With PBE, we obtain for Tl3AsO4 (P63mc) a theoretical smallest direct band-gap energy E_g,dir of 2.26 eV.

With HSE06, we obtain for Hf5Sn2Te2S10 (C2/m, monoclinic) a theoretical smallest direct band-gap energy E_g,dir of 0.97 eV.